compound & space group & system & method & work function φ [eV] \\
\hline
PtNiGeSi & Pmn21 & (100) surface, 3.6 Å film & GGA-PBEsol & 4.85 \\